DFT results

Compound & Symmetry & Case & Functional & Remark & Result \\
\hline
ordered SnS$_{0.2}$Se$_{0.8}$ & R-3m & -1% biaxial strain in the (0001) plane & PET-OMAD-S (machine-learned potential) & - & V/N 25.6 Å3/atom \\
Ge$_2$C & Imm2 & - & DFT-LDA & - & electronic DOS in a window of about ±0.2 eV centered on the Fermi energy 0.066 states/eV per atom \\
V$_2$CN & P4/mmm & -1.6% biaxial strain in the (110) plane & DFT-LDA & - & V/N 8.3 Å3/atom \\
calcium titanium cadmium antimonide (CaTiCd4Sb4) & P2/m & -2.4% uniaxial deformation along [010] & DFT (PBEsol) & - & electronic DOS in a window of about ±0.2 eV centered on the Fermi energy 0.417 states/eV per atom; spin polarization ratio near the Fermi energy 78.54 %; highest spin magnetic moment among all atomic sites 1.299 μ_B; strain energy E$_s$ 2.114 meV atom⁻¹; applied uniaxial stress (σ > 0 for tension) -0.997 GPa \\
TaW$_3$O$_8$ & Pmmm & -2.25% biaxial strain in the (100) plane, other dimensions held & PET-OMAD-S (machine-learned potential) & - & strain energy E$_s$ 25.46 meV atom⁻¹; direction-averaged in-plane stress σ$_{ip}$ (positive for tension) -17.08 GPa \\
TiZrC2 & P63mc & - & PET-MAD-S 1.6 (machine-learned potential) & without LO-TO splitting & highest Γ-point phonon frequency 678 1/cm \\
M'-dysprosium tantalate & - & -1% biaxial strain in the (010) plane & DFT (PBEsol) & - & maximum first-shell bond length around dysprosium 2.525 Å; ε$_{zz}$ (z normal to the (010) plane) 1.030 % \\
NbSi$_2$C$_3$ & I-4m2 & -1% uniaxial strain along [001] & PET-OMat-S (machine-learned potential) & - & V/N 11.7 Å3/atom \\